First-principles data

Task: estimate the rev-vdW-DF2//r²SCAN+rVV10 result for the reaction [C5H9O2]* + MoCl5 → Cl* + [C5H9O2]MoCl4* at a full inhibitor layer of pivalic acid (bound by tBuCOOH → C5H9O2* + ½ H2; 3.9 per nm²), less one molecule per cell, on bare TiN(100) (1.78 nm² cell) (remark: not checked against measurements; from a constrained structure, not a true saddle; the adsorbed precursor is ionized, so this holds only at about one per cell).
Answer: activation barrier (from the adsorbed state) 2.95 eV

Q: What does ωB97X-D3(BJ) give for gaseous ZnCl(NH2)⁺ (doublet, cation of: amidochlorozinc)?
A: The Hirshfeld charge on the Zn atom is 0.74 e, the Hirshfeld charge on the Cl atom is -0.15 e, the Hirshfeld charge on the amido ligand is 0.42 e, the Hirshfeld spin population on the Zn atom is 0.04, the Hirshfeld spin population on the Cl atom is 0.01 and the Hirshfeld spin population on the amido ligand is 0.95.

Q: What does r²SCAN+rVV10 give for a Si atom (bonded to 4 F) of intact adsorbed SiF4 on bare Mo(110) slab (coverage = 0.89/nm2) (remark: at best metastable, as a reacted form is lower)?
A: The shortest bond length Si-F is 1.59 Å, the longest bond length Si-F is 1.73 Å and the height above the adsorbate-free surface's top heavy atom is 2.3 Å.

Q: What does DFT (r2SCAN) give for tungsten disilicide (I4/mmm) (C11b-type structure, compressive loading in the [100] direction, uniaxial stress state) (remark: past the first instability in r2SCAN)?
A: The true compressive stress (at 12% compressive strain) is 52.3 GPa, the true compressive stress (at 14% compressive strain) is 57.4 GPa and the true compressive stress (at 14.5% compressive strain) is 57.3 GPa.

Q: What does scalar-relativistic LDA give for an isolated neutral Ar–Xe atom pair (lowest state found, E(AB) − E(A) − E(B)) (remark: the same calculation in r2SCAN missed its lab check on noble gases' repulsion below 80 eV)?
A: The interaction energy (1.2 Å apart) is 92.29 eV, the interaction energy (1.3 Å apart) is 65.02 eV, the interaction energy (1.4 Å apart) is 46.49 eV, the interaction energy (1.5 Å apart) is 34.10 eV, the interaction energy (1.6 Å apart) is 25.47 eV and the interaction energy (1.8 Å apart) is 14.34 eV.

Task: estimate the hybrid DFT (HSE06) result for Pca21-phase HfO2 in which Zr fills adjacent cation planes normal to a in turn, on 75% of the cation sites (no applied stress, Zr24Hf8O64 model cell, single-domain crystal, axis convention: 1 the longest axis, 3 parallel to P on the fluorite-referenced branch) (remark: not checked against measurements).
Answer: elastic constant C44 93 GPa, elastic constant C55 86 GPa and elastic constant C66 126 GPa

Task: estimate the DFT (r2SCAN) result for an In atom (bonded to 5 O; to 6 O without the defect; 2.47 Å from the defect) at an O vacancy (charge +2; the missing O was bonded to 1 In and 2 Ga; nearest metals Ga at 2.2 Å, In at 2.5 Å, Ga at 2.7 Å, Ga at 3.2 Å and In at 3.7 Å) in a-InGaZnO4 (cooling rate 3 K/ps) (remark: such values missed their lab check, which had only other elements; a learned potential made the glass; includes a lasting rearrangement of the glass).
Answer: quadrupole coupling C_Q of ¹¹⁵In 188 MHz and field-gradient asymmetry η 0.76

Q: What does transition-state theory on r²SCAN+rVV10 give for the reaction Ta-O + H2O → Ta-OH + H-O of one molecule with one Ta-O bond in glassy Ta2O5 (one representative bond, d(Ta–O) = 2.05 Å, forming ∠Ta–O–Ta = 108° and 124°, attacked Ta bound to 6 O, leaving O to 3 Ta) (remark: not checked against measurements; a learned potential made the glass; other bonds change too; may be several orders of magnitude too high; the search is unsure in glasses with a metal; rough, as the saddle's unstable mode wasn't resolved; the attacked bond doesn't fully break; a higher saddle may lie on the way; no tunnelling or back reaction)?
A: The log10 of the rate constant in s⁻¹ (once the molecule is beside the bond, 25 °C) is -1.2 and the log10 of the rate per bond in s⁻¹ (in equilibrium with the gas at 1 bar, 25 °C) is -13.7.

Task: estimate the hybrid DFT (HSE06) result for a Ni atom occupying a Si lattice site (Ni_Si) in 3C-silicon carbide (F-43m) (spin state with total moment 0 μB for defect charge +2 and 1 μB for defect charge +1).
Answer: mass-weighted displacement ΔQ between the charge states (+2/+1) 0.73 amu^½ Å and largest displacement of an atom between the charge states (+2/+1) 0.07 Å

Task: estimate the DD-r²SCAN result for a vanadium atom occupying a Ti lattice site in anatase (titanium dioxide) (ground-state structure at each charge state q) (remark: the supercell may bias an open shell's anisotropy; not checked against measurements).
Answer: slope of the formation energy with tensile biaxial strain in the (001) plane (charge -1, Fermi level at the valence band top) -97 meV/%, slope of the formation energy with tensile strain under uniaxial stress along [100] (charge -1, Fermi level at the valence band top, minimum over orientations) -60 meV/% and slope of the formation energy with tensile strain under uniaxial stress along [100] (charge -1, Fermi level at the valence band top, maximum over orientations) -18 meV/%

Task: estimate the r²SCAN + T-matrix and Boltzmann transport result for interstitial Mo in diamond cubic Si (Fd-3m) (neutral, 1e20 defects/cm³) (remark: this method missed its lab check).
Answer: lattice thermal conductivity at 300 K (with only the defect's force-constant change, as if it had no mass) 105 W/(m K)

Task: estimate the B2GP-PLYP-D3(BJ)//ωB97X-D3(BJ) result for ion-pair production in the gas phase (e + ZnCl2(OH2) → ZnCl(OH2)⁺ + Cl⁻ + e) (remark: not checked against measurements).
Answer: thermochemical threshold energy at 0 K 7.72 eV